First-principles data

Crystal; System; Theory; Remark; Oxygen-17 quadrupolar coupling C_Q [MHz]
amorphous InGaZnO4; "O atom (bonded to 2 Ga and 1 Zn; 2.82 Å from the defect) at interstitial H (charge -1; as a hydroxyl; nearest metals In at 2.4 Å, Zn at 2.5 Å, Ga at 2.6 Å, Zn at 2.9 Å and In at 3.0 Å)"; HSE06 on r2SCAN geometries; "such values missed their lab check; a learned potential made the glass; the structure isn't a minimum in HSE06; it may ionize in a larger cell; metals trap two of the electrons, and in HSE06 such forms are almost never as stable as charge +1"; 6.08